First-principles data

r2SCAN+rVV10 gives the reaction Si3H8(g) → SiH(SiH3)2* + H* (dissociative adsorption) at two neighbouring rebonded atoms at a step's foot (bare Si and bare Si) on otherwise H-terminated Si(001)-(2×1) with rebonded SB steps (4.73 nm² supercell) (remark: this method missed its lab check on barriers; no saddle was found; the barrier from the intact adsorbed state is unknown) an activation energy relative to the initial point of the path of 0.00 eV.
optB88-vdW//r2SCAN+rVV10 gives the reaction BuSH → SBu* + H* (by S-H scission, opening one of the surface's Si-O bonds; BuSH = butanethiol) on dehydrated amorphous SiO₂ with 1.4 free OH groups per nm² and strained, exposed Si atoms (surface cell area 1.45 nm²) (remark: r2SCAN+rVV10 missed its lab check on barriers; one patch of a glass that a learned potential made; the slab has a lower form) an activation energy from the adsorbed state of 0.48 eV and an apparent activation energy relative to the separated reactants of -0.87 eV.
optB88-vdW//r2SCAN+rVV10 gives the reaction aniline → NHPh* + H* (by N-H scission) on Mo(110) (clean surface) (surface cell area 1.12 nm²) (remark: r2SCAN+rVV10 missed its lab check on barriers) an activation energy from the adsorbed state of 0.92 eV and an apparent activation energy relative to the separated reactants of -2.02 eV.
r2SCAN+rVV10 predicts that the reaction MoF6 → MoF6* (between the inhibitors) at a full inhibitor layer of acetylacetone (enol) (bound by Hacac → C5H7O2* + ½ H2; 2.7 per nm²) on W(110) (clean surface) (surface cell area 1.48 nm²) (remark: not checked against measurements; the adsorbed precursor is ionized, so this holds only at about one per cell; the inhibitors move aside, over an unknown barrier; the top may be a constrained point on the way into the layer) has an activation energy from the adsorbed state of 0.78 eV.
HSE06-D3(BJ)//r2SCAN+rVV10 predicts that the ligand transfer F* + SiBr4 → Br* + SiFBr3, which hands Br to a top La atom (originally bonded to 9 F) on LaF₃ surface with (0001) orientation (1.33 nm² supercell) (remark: r2SCAN+rVV10 missed its lab check on barriers) has an activation barrier relative to the adsorbed state of 0.26 eV, an E_TS relative to the separated reactants of -0.60 eV, a reverse activation barrier relative to the adsorbed products of 1.03 eV and an effective activation energy E_a,eff (largest uphill climb from any state to a later one, desorption included) of 0.81 eV.
ωB97M-V//r2SCAN+rVV10 predicts that the reaction Cl* + SiMe3(NMe2) → NMe2* + SiMe3Cl (SiMe3(NMe2) = (dimethylamino)trimethylsilane) on Cl- and NH-capped β-Si₃N₄(0001) (6.0 and 6.0 sites/nm², respectively) (surface cell area 1.50 nm²) (remark: r2SCAN+rVV10 missed its lab check on barriers; the saddle covers only part of the step) has an activation energy from the adsorbed state of 3.74 eV and an apparent activation energy relative to the separated reactants of 3.28 eV.
rev-vdW-DF2//r2SCAN+rVV10 predicts that the reaction Hacac → C5H7O2* + H* (by C-H scission; Hacac = acetylacetone (enol)) on bare Ru(0001) (1.01 nm² cell) (remark: r2SCAN+rVV10 missed its lab check on barriers) has an activation energy from the adsorbed state of 0.03 eV and an apparent activation energy relative to the separated reactants of -1.64 eV.
PBE0-D3(BJ) on r2SCAN+rVV10 geometries predicts that the reaction Al-O + CH3OH → Al-OCH3 + H-O of one molecule with one Al-O bond in amorphous Al2O3 (at one 1.73 Å bond picked for a low transition state, with the attacked Al bonded to 4 O, and the leaving O to 3 Al at angles of 127° and 134° to the bond) (remark: barely checked against measurements; a learned potential made the glass; other bonds change too; probably about 0.2 eV too low, to judge by coupled cluster on molecules; the search is unsure in glasses with a metal; includes the molecule's move from another atom, where it may react more easily; the attacked bond doesn't fully break) has a transition-state energy above the molecule's lowest state beside the bond of 0.33 eV.
rev-vdW-DF2//r2SCAN+rVV10 predicts that the reaction CH3* + H* → CH4(g) (recombinative desorption) at the two atoms of the upper terrace's last dimer (Ge-CH3 and Ge-H) on otherwise H-covered Si(001)-2×1 with rebonded SB steps (4.73 nm² cell) (remark: r2SCAN+rVV10 missed its lab check on barriers) has an activation energy of 2.14 eV and an E_a,rev (from adsorbed products) of 1.50 eV.
RPBE//r2SCAN+rVV10 gives the reaction SiH3(NSi2H6) → SiH2(NSi2H6)* + H* on Cu(111) (clean surface) (surface cell area 0.88 nm²) (remark: r2SCAN+rVV10 missed its lab check on barriers) an activation energy from the adsorbed state of 0.07 eV and an apparent activation energy relative to the separated reactants of 1.11 eV.
RPBE//r2SCAN+rVV10 gives the etch step CCl4(g) → CCl3 (on 1 Ga and 1 O) + Cl (on 2 Zn) (CCl4 breaking its C-Cl bond) on adsorbate-free amorphous InGaZnO₄ (1.16 nm² supercell) (remark: not checked against measurements; one patch of a glass that a learned potential made; the saddle may be that of another motion) an activation barrier relative to the adsorbed state of 0.27 eV, an E_TS relative to the separated reactants of 0.42 eV, a reverse barrier of 2.08 eV and an overall barrier height, max(E_j − E_i) for state j after state i of 0.42 eV.
RPBE//r2SCAN+rVV10 gives the reaction Cl* + H* → HCl(g) (recombinative desorption) at the two atoms of one dimer (Si-Cl and Si-H) on otherwise clean Si(001)-2×1 with one C atom substituted at the nearest equivalent top-layer site that is not bonded to the site (2.36 nm² supercell) (remark: r2SCAN+rVV10 missed its lab check on barriers; no saddle was found) an activation energy of 2.37 eV.
rev-vdW-DF2//r2SCAN+rVV10 gives the reaction SiMe3(NMe2) → SiMe3* + NMe2* (SiMe3(NMe2) = (dimethylamino)trimethylsilane) on aminated m-HfO₂(001) slab carrying bridge-bonded NH₂ (3.8 nm⁻²) and bridge-bonded OH (3.8 nm⁻²) (surface cell area 1.06 nm²) (remark: r2SCAN+rVV10 missed its lab check on barriers; the slab has a lower form) an activation energy from the adsorbed state of 1.10 eV and an apparent activation energy relative to the separated reactants of 0.49 eV.
rev-vdW-DF2 on r2SCAN+rVV10 geometries predicts that the reaction Si-Si + H2 → Si-H + H-Si of one molecule with one Si-Si bond in non-crystalline SiC hydrogenated to 42 at.% H (cell formula Si₄₀C₄₄H₆₀) (averaged over 3 representative bonds) (remark: barely checked against measurements; the glass is a bond-switching model; probably about 0.2 eV too low, to judge by coupled cluster on molecules; at some sites a higher saddle may lie on the way; at some sites the search may have missed a lower form; at some sites the molecule is no longer intact at the start) has a transition-state energy above the molecule's lowest state beside the bond of 2.31 eV.
ωB97M-V//r2SCAN+rVV10 with a CCSD(T) cluster correction predicts that the reaction Si2H6(g) + H* → SiH3* + SiH4(g) (exchange with a surface group; the molecule's Si atom gives one of its own H atoms to the leaving group, and takes the surface's) at a surface Ge atom on H-terminated Ge(111) (1.25 nm² supercell) (remark: not checked against measurements; a higher saddle may lie on the way) has an activation barrier relative to the adsorbed state of 1.80 eV, a TS energy vs. separated reactants of 1.52 eV, an E_a,rev (from adsorbed products) of 2.22 eV and a maximum uphill energy along the full pathway through desorption, from any state to any later one of 1.80 eV.
rev-vdW-DF2 on r2SCAN+rVV10 geometries predicts that the reaction Si-O + H2O → Si-OH + H-O of one molecule with one Si-O bond in a-SiOC (9 at.% C, H-free, Si₄₂C₁₀O₆₄ supercell) (via the lowest-energy TS located among the bonds studied) (remark: barely checked against measurements; the glass is a bond-switching model; probably about 0.2 eV too low, to judge by coupled cluster on molecules) has a transition-state energy above the molecule's lowest state beside the bond of 0.46 eV.